DFT results

crystal; space group; functional; volume [Å³/atom]
MgIn7La4Pt2Li2; P1; MACE-MPA-0 (machine-learned potential); 24.3